bare h-La2O3(0001), surface O atom (bonded to 4 La; 0.8 Å below the adsorbate-free surface's top heavy atom) beside intact adsorbed HfCl4, at a coverage of 0.83/nm²; r²SCAN+rVV10; smallest bonded O–La distance: 2.31 Å; d_max(O–La): 2.71 Å